DFT results

With DFT (PBEsol), we obtain for double perovskite Cs2AgAuCl6 (I4/mmm) (+0.8% uniaxial strain along [001]) (remark: without LO-TO splitting) a maximum zone-center phonon frequency (no LO-TO splitting) of 324 cm-1. With r2SCAN+D3(BJ), we obtain for MgAl2GeO6 (P-3m1) (-0.8% biaxial strain in the (0001) plane) a calculated smallest direct gap of 0.618 eV. Measurements on Sr3As2 (phase not stated) find a formation enthalpy of -147.3 kcal/mol (298 K). With r2SCAN meta-GGA, we obtain for Sr3As2 (P-3m1) (remark: doubtful: it relaxed to a cell whose proportions differ from the given one's by over 8%) a formation energy per atom of -1.33 eV/atom. Calculations on MgAgHg2Te4 (Ama2) with r2SCAN+SOC (remark: doubtful: it includes the strain energy of another functional's geometry) yield a formation energy per atom of -0.34 eV/atom.